DFT results

Crystal	Space group	System	Method	Result
La₄Ga₂O	I4/mmm	-	MGGAC	DOS within ~0.2 eV of E_F 0.604 states/eV per atom
Nb₂Mo₅	I4/mmm	uniaxial [110] strain of -1.6%	PBEsol	DOS within ~0.2 eV of E_F 0.533 states/eV per atom; strain energy per atom 3.301 meV per atom; applied uniaxial stress (σ > 0 for tension) -4.189 GPa